Calculated properties

With r2SCAN, we obtain for SrCaBi (space group I4/mmm) (remark: doubtful: it includes the strain energy of another functional's geometry) a formation energy of -0.85 eV/atom.
With LAK, we obtain for As2B5InSb4 (space group P3m1) (remark: doubtful: it includes the strain energy of another functional's geometry) a formation energy of 0.29 eV/atom.
With PET-OMAD-S (machine-learned potential), we obtain for As2Ga2InSb (space group P3m1) a formation energy of -0.15 eV/atom.
With r2SCAN, we obtain for Ir2PtNiAl4 (space group Pm) (remark: doubtful: it includes the strain energy of another functional's geometry) a formation energy of -0.85 eV/atom.
Calculations on AlF9Fe2 (space group P-3m1) with PBE+U yield a formation energy of -3.07 eV/atom.
With PET-MAD-S 1.6 (machine-learned potential), we obtain for Ga2N3Y (space group Cm) a formation energy of -0.88 eV/atom.
Calculations on Al2NP (space group Pmn21) with PBE+D3(BJ) yield a formation energy of -0.81 eV/atom.
Calculations on GePt4Sn (space group P-6m2) with PET-MAD-S 1.6 (machine-learned potential) yield a formation energy of -0.29 eV/atom.
With MACE-MPA-0 (machine-learned potential), we obtain for NiPdSi2 (space group Pmn21) a formation energy of -0.49 eV/atom.
Calculations on HfMn6Sn6 (space group P6/mmm) with PBEsol yield a formation energy of -0.12 eV/atom.
Calculations on CdIn (space group Cmmm) with rev-vdW-DF2 yield a formation energy of 0.03 eV/atom.
Calculations on AlHfN3Ru3 (space group P-6m2) with r2SCAN (remark: doubtful) yield a formation energy of -0.32 eV/atom.